Computed values

* 2×1-reconstructed Si(100) with both atoms of each dimer terminated by one H apiece, reaction Mo(MeCp)(CO)2(NO) → MoC8H7NO3* (in which the surface's Si-Si bond parts; Mo(MeCp)(CO)2(NO) = dicarbonyl(methylcyclopentadienyl)(nitrosyl)molybdenum), cell footprint 1.18 nm²: optB88-vdW//r2SCAN+rVV10 (remark: r2SCAN+rVV10 missed its lab check on barriers; a higher saddle may lie on the way) activation barrier (from the adsorbed state) 2.44 eV, transition-state energy (relative to the separated reactants) 1.71 eV
* bare Cu(111), reaction C4H10O3P* → C4H9* + HO3P* at a full inhibitor layer of butylphosphonic acid (bound by BuPO3H2 → PC4H10O3* + ½ H2; 5.4 per nm²), 1.48 nm² cell: RPBE//r2SCAN+rVV10 (remark: r2SCAN+rVV10 missed its lab check on layers' densities and losses; a higher saddle may lie on the way; a surface atom is also pulled from its site; other bonds change too) activation barrier 2.79 eV
* SiOCH model surface of methylated a-SiO2 (2.8 Si-CH3/nm², 1.4 OH/nm²), reaction O-H* + BuCHCH2 → O-(BuCHCH2·H)* (BuCHCH2 = 1-hexene), cell footprint 1.45 nm²: HSE06-D3(BJ)//r2SCAN+rVV10 (remark: r2SCAN+rVV10 missed its lab check on barriers; one patch of a glass that a learned potential made; the slab may have a lower form) activation barrier (from the adsorbed state) 2.00 eV, transition-state energy (relative to the separated reactants) 1.24 eV
* 2×1-reconstructed Ge(100) with both atoms of each dimer terminated by one H apiece, reaction Ge-H* + GeH4 → Ge-GeH3* + H2, cell footprint 1.28 nm²: HSE06-D3(BJ)//r2SCAN+rVV10 (remark: r2SCAN+rVV10 missed its lab check on barriers; other bonds change too) activation barrier (from the adsorbed state) 1.86 eV, transition-state energy (relative to the separated reactants) 1.54 eV